Compound	Space group	System	Functional	Result
MoVSe4	P2_1/m	-	PBE+D3(BJ)	DOS near E_F (about ±0.4 eV) 0.450 states/eV per atom; spin polarisation of the electronic states near the Fermi level 5.64 %; largest local spin magnetic moment μ_spin 0.600 μ_B
ordered Mg0.5Zn0.5O	P-6m2	-	PET-OMAD-S (machine-learned potential)	mean atomic volume 11 Å^3/atom
Ca3SiTe	P-6m2	-	r2SCAN	mean atomic volume 30 Å^3/atom
PtHfS4	-	sheet, +1% biaxial strain in its plane	HSE03	VBM depth below vacuum 6.5 eV
SnO	-	sheet, +4.8% uniaxial strain along a shortest lattice vector	PBE	computed minimum direct band gap 3.158 eV
Cd2Ru2LaB	P4/mmm	+4.5% biaxial strain in the (001) plane, other dimensions held	PBEsol	DOS near E_F (about ±0.2 eV) 0.627 states/eV per atom; energy relative to the unstrained structure 66.10 meV per atom; average in-plane stress (tensile positive) 11.79 GPa
ZnHgSeTe	R3m	+2.4% biaxial strain in the (0001) plane	PBEsol+D3(BJ)	computed energy gap 0.0 eV
Sn6In3PdAu2	Cm	-	MACE-MPA-0 (machine-learned potential)	lowest Γ-point phonon frequency excluding acoustic modes (imaginary reported as negative) 17.23 cm⁻¹
PbCs2F6	Fm-3m	-	PBE+D3	ΔE_f -2.6 eV atom⁻¹
ordered Mg0.5Cd0.5Te	I-42d	-	PBEsol	lowest Γ-point phonon frequency excluding acoustic modes (imaginary reported as negative) 39.05 cm⁻¹
ordered W0.5Mo0.5O3	P4/n	-1% uniaxial strain along [100]	PBEsol	c 7.954 Å; D_calc 5.835 g/cc; mean distance to the closest neighbouring atom 1.815 Å; minimum distance from Mo to its nearest neighbors 1.730 Å; first-shell Mo bond distance (max.) 1.892 Å; mean transverse normal strain 0.106 %
NbAlTe4	I222	-	B3PW91	computed energy gap 1.4 eV